First-principles data

1. Ru$_{3}$Zr$_{2}$Hf in P4/mmm, no. 123: MS1 density of states within about 0.2 eV of the Fermi level 0.231 states/eV per atom